Calculated properties

formula  symmetry  system  method  result  experiment
sphalerite-type CdTe  -  +4.5% shear strain between [110] and [001]  HSE06@PBE  computed smallest direct gap 1.320 eV  unstrained CdTe (sphalerite, F-43m): band gap 1.5 eV (at Γ)
LiMg₆MnO₈  P4/mmm  -  DFT-PBEsol  lattice constant a 4.196 Å; lattice constant c 8.399 Å; density 3.769 g/cm³; mean distance to the nearest neighbour 2.024 Å  -
Zr₃MoSi₄  Pm  -  PET-OMat-S (machine-learned potential)  shear modulus (Hill average) 91.64 GPa; Young's modulus (Hill average) 228.9 GPa  -
ZrPtSe₄  P2/m  -  LAK  computed band gap 0.3 eV  -
SnPt₄Se₁₀  -  two-dimensional crystal, +2% biaxial strain in its plane  DFT-PBEsol  energy relative to the unstrained cell 8.726 meV/atom; mean in-plane stress, positive in tension 1.724 N/m  -
Tb₂Ni₃In₄Ga₅  Cmcm  -  DFT-PBE  energy of formation -0.3 eV per atom  -
TiW  Cmmm  -2% biaxial strain in the (001) plane  revPBE  volume 16 Å³ per atom  -
Ag₂Co₂Si₂O₇  Ama2  -  PBE+U  lattice constant a 13.92 Å; lattice constant b 9.629 Å; lattice constant c 5.146 Å  -